DFT results

[DFT-r2SCAN] AsBeO4Rb [Pna2_1, #33]: mean Bader basin volume (Rb) = 25.8 Å³, mean Bader basin volume (Be) = 1.4 Å³, mean Bader basin volume (As) = 7.5 Å³, mean Bader basin volume (O) = 16.1 Å³
[DFT-r2SCAN] Fe2Ge3 [P-4c2, #116]: electron mass (in the ab plane) = 0.60 m_e, electron mass (along c) = 2.1 m_e